Within r2SCAN+SOC, InHg2AgS4 in I-42m, No. 121 (+3% [001] uniaxial strain) is found to have a strain-induced change in total energy of 1.706 meV/atom and a uniaxial stress (tension positive) of 0.759 GPa.